compound & functional & remark & upper bound on log10(k∞/s⁻¹) at 200 °C & upper bound on log10(k∞/s⁻¹) at 300 °C & upper bound on log10(k∞/s⁻¹) at 400 °C \\
\hline
gas-phase reaction Si(NMe2)3(OPh) → Si(NMe2)3 + OPh & a collision-limit estimate on CCSD(T)//PBE0-D3(BJ) & not checked against measurements & -28.4 & -19.7 & -13.7 \\
gas-phase reaction RuCp(SiH3)(CO)2 → Ru(SiH3)(CO)2 + Cp & a collision-limit estimate on ωB97M-V//PBE0-D3(BJ) & not checked against measurements; unsure, as CCSD(T) disagrees & -28.7 & -20.0 & -13.9 \\
gas-phase reaction GaMe2(NHtBu) → GaMe2 + NHtBu & a collision-limit estimate on ωB97M-V//PBE0-D3(BJ) & not checked against measurements & -19.9 & -12.9 & -8.0 \\
the gas-phase reaction SiMe3(OH) → SiMe3 + OH & a collision-limit estimate on CCSD(T)//PBE0-D3(BJ) & not checked against measurements & -42.3 & -31.9 & -24.5 \\
gas-phase reaction [InH2I]2 → 2 InH2I & a collision-limit estimate on ωB97M-V//PBE0-D3(BJ) & not checked against measurements & 5.9 & 8.0 & 9.5 \\
gas-phase reaction In(OiPr)3 → In(OiPr)2 + OiPr & a collision-limit estimate on ωB97M(2)//PBE0-D3(BJ) & not checked against measurements & -14.0 & -7.9 & -3.6 \\
gas-phase reaction AlCl(OiPr)2 → AlCl(OiPr) + OiPr & a collision-limit estimate on r2SCAN-D4//PBE0-D3(BJ) & not checked against measurements & -29.7 & -20.9 & -14.8 \\
the gas-phase reaction InEtCl2 → InCl2 + Et & a collision-limit estimate on CCSD(T)//PBE0-D3(BJ) & not checked against measurements & -8.0 & -3.2 & 0.2 \\